Calculated properties

Compound  Symmetry  Case  Functional  Remark  Substitutional energy [eV]
CsCl-type CoSi  Pm-3m  Mo substituting for Co, 1 in 16  PET-OMat-S (machine-learned potential)  -  0.62
Ba3Sn2O7  I4/mmm  hafnium atom occupying a tin lattice site (HfSn), 1/4 substitution  r2SCAN+rVV10  doubtful: it includes the strain energy of another functional's geometry  -5.86
In4GaAlSb6  C2  cadmium atom occupying an indium lattice site (CdIn) (site 2 of 4), 1/12 substitution  HSE06 hybrid DFT  doubtful: the cells may differ in a second way, such as a distortion that only some of them made, so their differences needn't come from the stated change  -0.01
cubic STO  Pm-3m  manganese atom occupying a titanium lattice site (MnTi), 1/8 substitution  WC  doubtful: it includes the strain energy of another functional's geometry  4.33
WPd4Au  Pmmm  lithium atom occupying a palladium lattice site (LiPd) (next to 4 Au, 7 Pd and 1 W), 1/24 substitution  SevenNet-l3i5 (machine-learned potential)  -  -1.05
Co2Pd9Au  P4/mmm  nickel atom occupying a cobalt lattice site (NiCo), 1/8 substitution  r2SCAN meta-GGA  doubtful: it includes the strain energy of another functional's geometry  0.19
weberite-type Na2Te2O7  -  zinc atom occupying a sodium lattice site (ZnNa) (site 1 of 2), 1/8 substitution  r2SCAN meta-GGA  -  1.56
ScIn2Al3N6  Cm  mercury atom occupying an aluminum lattice site (HgAl) (site 2 of 3), 1/9 substitution  r2SCAN meta-GGA  -  7.01